* chalcopyrite AgAlSe₂ (space group I4̄2d, no. 122), Ga dopant on an Ag site (GaAg), substituted fraction x = 1/8: DFT (r2SCAN) lattice constant a 6.085 Å, lattice constant c 10.80 Å, mean distance from the doped site to its 4 nearest neighbours 2.837 Å, change in volume per atom 1.701 %